Simulation summary

CsCl-type MgLa (r2SCAN-relaxed structure) was studied in PBEsol + Boltzmann transport with a constant mean free path (remark: the same calculation in r2SCAN missed its lab check), where its 1/(e·abs(mean R_H)) at 295 K equals 7.27 ×10²² cm⁻³ and its ratio of Hall mobility to mean free path (in nm) at 295 K equals 0.548 cm²/Vs.
Interstitial Cu in MgO (Fm-3m) (charge +1, no free-carrier scattering, 1e20 defects/cm³) was studied in PBEsol (partly with r²SCAN force constants) + T-matrix and Boltzmann transport (remark: the same calculation in r2SCAN missed its lab check on dopants that give free carriers; the defect's scattering is probably a little low; may not be converged in the phonon mesh; rough, as an atom is too loosely held to be harmonic), where its 300 K lattice thermal conductivity with phonon MFPs boundary-limited to 20 nm equals 14.4 W/(m·K), its 300 K lattice thermal conductivity with phonon MFPs boundary-limited to 100 nm equals 21.1 W/(m·K) and its 300 K lattice thermal conductivity with phonon MFPs boundary-limited to 1000 nm equals 26.8 W/(m·K).